model 4 of the polar SiO2/4H-SiC interfaces, C atom (bonded to 1 C at 1.60 Å and 3 Si at 1.88 to 1.92 Å; 1.2 Å from the defect's centre; 1.3 Å into the 4H-SiC from the interface at the Si face (0001) of 4H-SiC) at a regular C-C bond with added H (charge -1; 0.5 Å into the 4H-SiC from the interface at the Si face (0001) of 4H-SiC) in a stack by r2SCAN ΔSCF on HSE06 geometries (remark: atoms' shifts narrowly missed their lab check; one small model of the interface; the named bond stays whole, and another breaks) -> C 1s binding energy shift with respect to the same atom without the defect -0.66 eV
β-Ga2O3 (C2/m, no. 12), V_O center, most stable geometry for each charge state by DFT-r2SCAN (remark: not checked against measurements) -> algebraically smallest eigenvalue of P_ij, the elastic dipole tensor, in the 0 charge state (positive if the crystal expands) -10.0 eV, second-largest principal component of the elastic dipole tensor for charge state 0 (positive if the defect expands the lattice) -1.6 eV, maximum eigenvalue of the elastic dipole tensor P_ij for q = 0 (positive = expansive) 0.7 eV
amorphous Si3N4 with 4.3 NH2 and 4.3 NH per 100 Å² of surface, reaction N-H* + HfCp2Cl2 → N-Hf(C5H5)2Cl* + HCl (HfCp2Cl2 = dichlorobis(cyclopentadienyl)hafnium), 1.16 nm² surface unit cell by optB88-vdW//r2SCAN+rVV10 (remark: r2SCAN+rVV10 missed its lab check on barriers; its edge-sharing tetrahedra may be unusually reactive; one patch of a glass that a learned potential made; the adsorbed and transition states count from slightly different forms of the surface; the slab has a lower form) -> energy barrier with respect to the adsorbed state 0.96 eV
amorphous SiO2 with 4.1 OH per nm², reaction Ru(acac)2(CO)2 → Ru(acac)2(CO)* + CO (Ru(acac)2(CO)2 = bis(acetylacetonato)dicarbonylruthenium) at a full inhibitor layer of acetic acid (bound by AcOH + OH* → C2H3O2* + H2O; 3.4 per nm²), less one molecule per cell,, 1.45 nm² cell by ωB97M-V//r2SCAN+rVV10 (remark: not checked against measurements; one patch of a glass that a learned potential made; the slab has a lower form) -> transition-state energy relative to the separated reactants 0.67 eV, energy barrier with respect to the adsorbed state 1.74 eV, inhibitor-induced shift in transition-state energy (inhibited minus uninhibited surface, each at its best site) 0.31 eV, reaction energy before product desorption, relative to the separated reactants 0.06 eV, ΔE, separated reactants → separated products 0.33 eV
isolated Si⁰–As⁰ atom pair, lowest state found, E(AB) − E(A) − E(B) by scalar-relativistic CCSD(T) (remark: not checked against measurements) -> interaction energy at a separation of 0.2 Å 8781.2 eV, interaction energy at a separation of 0.25 Å 5492.9 eV, interaction energy at a separation of 0.3 Å 3574.1 eV, interaction energy at a separation of 0.35 Å 2413.5 eV, interaction energy at a separation of 0.4 Å 1696.6 eV, interaction energy at a separation of 0.45 Å 1237.6 eV
isolated Mo adatom on Cu(111) whose top layer contains Au at a fraction of 1/4 by r2SCAN+rVV10 (remark: this method missed its lab check on metal adatoms; the added element's arrangement is assumed) -> adatom adsorption energy E_ads (gas-phase atom as zero, negative if bound) -2.597 eV
amorphous In-Ga-Zn-O (In:Ga:Zn = 4:2:3), O atom (bonded to 3 In and 1 Ga at 1.82 to 2.35 Å), pristine, quenched model 1 by r2SCAN with semicore states (remark: such values missed their lab check; a learned potential made the glass) -> C_Q (e²qQ/h) of ¹⁷O -2.70 MHz
gaseous MoCpMe2, name: (cyclopentadienyl)dimethylmolybdenum by ωB97M-V//ωB97X-D3(BJ) (remark: a ground state's spin is unsure) -> doublet-state electronic energy with respect to the quartet state 0.04 eV
HfCl4 on pristine β-Mo2N-type tetragonal W2N(001), molecularly adsorbed at 0.68 per nm² by r2SCAN+rVV10 (remark: the surface is metastable, as it has a lower form) -> surface preparation energy (distortion to the adsorption geometry) 0.50 eV, adsorbate contribution to the deformation energy 2.98 eV, interaction energy between the deformed adsorbate and the deformed surface -8.22 eV, nonlocal dispersion component of E_ads -0.85 eV, adsorption-induced change in zero-point energy 0.04 eV, highest harmonic wavenumber of the adsorbate 292 1/cm
OH(ads) on RhAl(110), mixed Al–Rh termination, 1.01 nm² surface supercell by RPBE//rev-vdW-DF2 (remark: not checked against measurements; the surface itself rearranges) -> E_f per adsorbate at 9.9 nm⁻² (average, referenced to H2O(g) and H2(g)) -0.25 eV, E_f per adsorbate at 11.9 nm⁻² (average, referenced to H2O(g) and H2(g)) -0.24 eV, E_f per adsorbate at 13.8 nm⁻² (average, referenced to H2O(g) and H2(g)) -0.19 eV
Al-site Ru at the [001] symmetric tilt Σ5 (310) boundary in the L1₂ intermetallic Al3Sc, solute swapped for an Al atom 1.9 Å from the plane of the boundary, one per 1.06 nm² of boundary area by DFT-r2SCAN (remark: not checked against measurements) -> energy change on moving the solute from a substitutional site in bulk Al3Sc to the segregation site -0.43 eV
the gas-phase reaction CH3CH2CH2CH3 → CH3CH2CH2 + CH3 by RPBE//PBE0-D3(BJ) (remark: not checked against measurements) -> Δ_rH(298 K) 333.0 kJ mol⁻¹
rupture of the Si–N linkage of SiF3-NHSiH3, a molecular model of silicon nitride, by HF together with acetic acid in aqueous medium, 3 additional explicit water molecules, 1 M preassociated etchant, associative pathway by r2SCAN-D4/SMD//B3LYP-D4 (remark: this method missed its lab check) -> free energy of the pre-reaction complex with respect to the isolated reactants at 25 °C 17.7 kJ mol⁻¹, ΔG‡(TS1) vs. separated reactants (Si–F formation + H transfer, 25 °C) 25.4 kJ mol⁻¹, Gibbs free energy at 25 °C of adduct intermediate Int1 referenced to the infinitely separated reactants -5.2 kJ mol⁻¹, Gibbs energy ΔG at 25 °C of transition state 2 (2 hydrogen transfers) referenced to infinitely separated reactants -1.9 kJ mol⁻¹, relative Gibbs energy of the adduct INT2 (25 °C, separated reactants as zero) -26.0 kJ mol⁻¹, free energy of the Si–O bond-forming transition state TS3 relative to the isolated reactants at 25 °C -15.9 kJ mol⁻¹
GaSb (F-43m, no. 216), Te solute atom at an Sb lattice site, coherent TB on (111),, rotational twin, charge state +1 by DFT-r2SCAN (remark: not checked against measurements) -> dopant segregation energy at the site closest to the fault plane, taken from the side of the polar fault with the lower dopant energy, negative values meaning segregation is favored -0.022 eV
O-deficient, In-doped monoclinic ZrO2 (P21/c), 6.25% of cation sites holding In and 1.56% of O sites empty for charge neutrality, Zr30In2O63 SQS supercell, one configuration, matched to the polar phase's (001) plane at +2% biaxial strain, own lowest-energy orientation by DFT-r2SCAN (remark: not checked against measurements) -> computed VBM–CBM gap (counting any defect levels) 3.86 eV
clean C54-TiSi2(001), surface Ti atom (bonded to 8 Si, and to S of the adsorbate; level with the adsorbate-free surface's top heavy atom) beside intact adsorbed MeSH, surface coverage 0.64 nm⁻² by RPBE ΔSCF on r2SCAN+rVV10 geometries (remark: its lab check passed, but had no case like this; the thin slab distorts; the surface is metastable, as it has a lower form; its calibration, in a metal, may not carry over) -> Ti 2p3/2 BE (vs. E_F, one-point calibration to experiment) 453.86 eV
zinc blende Si0.5Ge0.5, Co_i center, alloy with ordered site occupancies, in the most stable geometry found along its diffusion pathway by DFT-PBEsol (remark: a rival form or path lies close; not checked against measurements) -> isotropic elastic dipole in charge state +1 with the Fermi level at the VBM (positive for lattice expansion) 1.2 eV
gas-phase ion-pair formation e⁻ + InMe(OMe)2 → InMe(OMe)⁺ + OCH3⁻ + e⁻ by B2GP-PLYP-D3(BJ)//ωB97X-D3(BJ) (remark: not checked against measurements) -> thermodynamic threshold energy at 0 K 8.12 eV
amorphous In-Ga-Zn oxide (In:Ga:Zn = 5:1:6), O atom (bonded to 1 In and 3 Zn; 3.26 Å from the defect) at an O vacancy (charge +2; the missing O was bonded to 2 In and 2 Zn; nearest metals Zn at 2.0 Å, Zn at 2.4 Å, In at 2.4 Å, In at 2.7 Å and Zn at 3.0 Å) by DFT-r2SCAN (remark: not checked against measurements; a learned potential made the glass; without the cell's charged background, about 0.2 eV higher per unit of positive charge; with the core hole its sign may differ) -> O 1s binding energy shift without final-state effects, relative to the O average in the defect-free film 0.04 eV, ΔE_B(O 1s, initial state) with respect to the same site in the defect-free cell -0.28 eV
an α-In2Se3-type monolayer of In2Se3, at +2% biaxial strain, uniform polarization reversal at fixed lattice, at the transition state by r2SCAN+rVV10 (remark: not checked against measurements) -> shortest In–Se bond length for 6-coordinate In 2.65 angstrom, longest In–Se bond length (6-fold coordinated In) 3.44 angstrom
gaseous TaCl2Br3, name: tribromodichlorotantalum by binary-encounter-Bethe (BEB) theory on Hartree-Fock orbitals with an ωB97M-V threshold (remark: not checked against measurements; Hartree-Fock's electronic state may differ from DFT's) -> maximum total electron ionization cross section σ_max 20.6 Å², position of the maximum in the electron ionisation cross-section 68 eV
CH2C(C)CH + O → CHC(C)CH + OH reaction with all species adsorbed on Mo(111) by r2SCAN+rVV10//rev-vdW-DF2 (remark: not checked against measurements) -> Δ_rE for separately adsorbed species 0.44 eV
tetragonal P42/nmc Hf0.5Zr0.5O2 with Gd substituting 6.25% of the cation sites and charge-compensating vacancies on 1.56% of the O sites, Hf15Zr15Gd2O63 SQS supercell, one configuration, matched to the polar phase's (111) plane at -1% biaxial strain, own lowest-energy orientation by DFT-PBEsol (remark: the same calculation in r2SCAN+rVV10 missed its lab check; the tetragonal cell is distorted, and is tetragonal only on average; functionals disagree widely) -> one third of the trace of the static dielectric tensor at fixed strain 51.0, out-of-plane static dielectric constant (constant strain, fourfold axis ~55° from the surface normal) 52.6, smallest principal component of the clamped static dielectric tensor 24.5, intermediate principal component of the static permittivity tensor (clamped) 38.8, greatest principal value of the static relative permittivity tensor at zero strain change 89.7
Si (Fd-3m, no. 227), N interstitial at the Lomer dislocation, Burgers vector 1/2⟨110⟩, line along ⟨110⟩, glide plane (001), core structure: 5/7 ring, one defect per 15.4 Å of line by HSE06 on r2SCAN geometries (remark: not checked against measurements; the crystal between the cell's cores is strongly sheared) -> ground-state charge of the core-segregated defect with E_F at the middle of the band gap -1 e, lowest-formation-energy charge state in the bulk crystal, E_F at midgap 0.00 e, ε(+1/-1) − E_VBM,bulk at the core 0.55 eV, +1/0 charge-state transition energy in the bulk crystal, away from the dislocation, referenced to the bulk valence band edge 0.52 eV, 0/-1 charge-state transition energy in the bulk crystal, away from the dislocation, referenced to the bulk valence band edge 0.87 eV